First-principles data

With r2SCAN+rVV10, we obtain for Sr-doped tetragonal (P42/nmc) ZrO2 with Sr on 3.12% of cation sites and compensating vacancies on 1.56% of O sites (on a (001) polar-phase template at -3% epitaxial strain, in its own energetically favored orientation, one Zr31SrO63 quasirandom configuration) a Sr effective coordination number of 6.8, a mean bond length around Sr of 2.410 Å, a Zr effective coordination number of 6.5, a mean bond length around Zr of 2.134 Å, an O effective coordination number of 3.3 and a mean bond length around O of 2.138 Å.